According to PBEsol, Al1 C2 Nb3 in P63/mmc, hexagonal (uniaxial strain ∥ [0001]: -1.5%) has an a-axis lattice constant of 3.110 Å, a c-axis lattice parameter of 18.77 Å, a density ρ of 6.966 g/cm^3, an avg. NN distance r_NN of 2.281 Å, a d_min(C–first shell) of 2.160 Å and a maximum first-shell C–neighbour separation r_max of 2.219 Å. At the PBEsol level, Ag1 Al2 Cu4 Ni1 in R3m, rhombohedral shows an a-axis lattice constant of 4.133 Å, a c-axis lattice parameter of 20.34 Å, a density ρ of 7.862 g/cm^3, an avg. NN distance r_NN of 2.479 Å, a d_min(Ni–first shell) of 2.461 Å and a maximum first-shell Ni–neighbour separation r_max of 2.930 Å. According to r²SCAN, C1 Mo2 N1 Ti2 in I-4m2, tetragonal (at a pressure of 12 GPa) has an a-axis lattice constant of 4.214 Å, a c-axis lattice parameter of 8.067 Å, a density ρ of 7.273 g/cm^3, an avg. NN distance r_NN of 2.003 Å, a d_min(Ti–first shell) of 2.026 Å and a maximum first-shell Ti–neighbour separation r_max of 2.107 Å. According to PBEsol, Ta2O5 in Cmmm (-1.5% uniaxial strain along [010]) has an a-axis lattice constant of 3.878 Å, a unit-cell parameter b of 12.82 Å, a c-axis lattice parameter of 3.866 Å, a density ρ of 7.635 g/cm^3, an avg. NN distance r_NN of 1.933 Å and a d_min(Ta–first shell) of 1.891 Å. When unstrained Ta2O5 (rhombic) is measured, the density is 8.2 g/cm³.